* Ge2Sc2S2Te3 (Cm): r²SCAN shortest Sc–neighbor distance in the first coordination shell 2.516 Å, maximum distance from Sc to its first-shell neighbors 3.009 Å
* Sc5InN6 (C2/m): GGA-PBEsol shortest Sc–neighbor distance in the first coordination shell 2.190 Å, maximum distance from Sc to its first-shell neighbors 2.263 Å